Calculated properties

## C18H10N4 (C2/c)
r2SCAN+rVV10 results
me* (DOS): 3.4 m_0
Nc at 300 K: 1.6e+20 cm⁻³
energy separation between the two lowest conduction bands: 0.26 eV
valence-band hole effective mass: 4.4 m_0
valence band DOS mass: 3.8 m_0
effective density of states at the valence band edge at 300 K: 1.9e+20 cm⁻³